Simulation summary

SevenNet-l3i5 (machine-learned potential) run on ThOs2Si2 (I4/mmm), Au substituting for Os, 1 in 10 finished: substitutional energy = 0.92 eV
LDA run on rhombohedral TiNbC2 (R-3m), B at the C position, 1 in every 14 substituted (remark: doubtful: it includes the strain energy of another functional's geometry) finished: substitutional energy = 0.48 eV
PET-OMat-S (machine-learned potential) run on orthorhombic SbSI (Pnma), Se at the I position, 1 in every 8 substituted (remark: doubtful: it includes the strain energy of another functional's geometry) finished: substitutional energy = 1.09 eV
PBE run on MnAl2O4 spinel (Fd-3m), Fe substituting for Mn, 1 in 8 finished: substitutional energy = 1.25 eV
PBEsol run on monoclinic PdSeS (P21/c), Br at the Se position, 1 in every 8 substituted finished: substitutional energy = 0.53 eV
PBE run on rhombohedral LaBiO3 (R3c), Pb at the Bi position, 1 in every 6 substituted (remark: doubtful: it includes the strain energy of another functional's geometry) finished: substitutional energy = 0.97 eV
MACE-MPA-0 (machine-learned potential) run on tetragonal ordered Hf0.5Ti0.5C (P4/mmm), vanadium at the Ti position, 1 in every 8 substituted finished: substitutional energy = 1.17 eV
MACE-MPA-0+D3(BJ) (machine-learned potential) run on β-SiC, Ga at the Si position, 1 in every 27 substituted finished: substitutional energy = 1.62 eV
PET-MAD-S 1.6 (machine-learned potential) run on monoclinic Mg2CdZnO4 (Cm), In at the Cd position (site 2 of 2), 1 in every 4 substituted finished: substitutional energy = -0.19 eV
MACE-MPA-0 (machine-learned potential) run on cubic Cs2AgYCl6 (Fm-3m), Ba at the Y position, 1 in every 4 substituted finished: substitutional energy = 1.64 eV
rVV10 run on trigonal Mo2S2SeTe (P3m1), Al at the Mo position (site 4 of 4), 1 in every 12 substituted (remark: doubtful) finished: substitutional energy = 2.04 eV
PBE run on Pb2HfTiO6 (P4mm), Sb substituting for Pb, 1 in 8 finished: substitutional energy = 1.75 eV
LDA run on Ga4TeSe3 (P3m1), Br substituting for Se (site 2 of 3), 1 in 12 (remark: doubtful: it includes the strain energy of another functional's geometry) finished: substitutional energy = 0.44 eV
revPBE+D3(BJ) run on trigonal InGa3Te2S2 (P3m1), As at the Te position (site 2 of 2), 1 in every 8 substituted (remark: doubtful: it includes the strain energy of another functional's geometry) finished: substitutional energy = 0.88 eV
r2SCAN run on tetragonal CsAgF3 (I4/mcm), Rb at the Cs position, 1 in every 6 substituted finished: substitutional energy = 0.08 eV
rev-vdW-DF2 run on hexagonal W3MoS4Se4 (P-6m2), As at the Se position (next to 3 Mo), 1 in every 12 substituted (remark: doubtful: it includes the strain energy of another functional's geometry) finished: substitutional energy = 1.53 eV
PBE run on orthorhombic Ga3AlP3As (Amm2), In at the Al position, 1 in every 4 substituted finished: substitutional energy = 0.93 eV
PBE+D3(BJ) run on trigonal ordered SbTe0.5Se0.5 (P3m1), Cl at the Se position (site 1 of 3), 1 in every 12 substituted (remark: doubtful) finished: substitutional energy = 0.14 eV
PBEsol run on Li3Mg2 (P3m1), Cd substituting for Li (site 2 of 6), 1 in 24 finished: substitutional energy = -0.66 eV
r2SCAN run on triclinic In3GaAl2N6 (P1), C at the N position (site 2 of 6), 1 in every 12 substituted finished: substitutional energy = 3.75 eV
PBEsol run on CuPt-ordered In2AsSb (R3m), Ge substituting for Sb, 1 in 7 finished: substitutional energy = 0.61 eV
PET-OMat-S (machine-learned potential) run on naquite (FeSi), As at the Si position, 1 in every 16 substituted finished: substitutional energy = 1.15 eV
PET-OMat-S (machine-learned potential) run on D022 TaAl3, Ti at the Ta position, 1 in every 9 substituted finished: substitutional energy = -0.34 eV
SevenNet-0 (machine-learned potential) run on Ge2Si (P-1), Sb substituting for Ge (site 3 of 4), 1 in 16 finished: substitutional energy = 0.46 eV